{"formula": "CsTl2NbTe4", "sg": "I-42m", "case": "(100) surface plane, thickness t = 16.4 Å", "xc": "PBEsol", "EA [eV]": 3.99}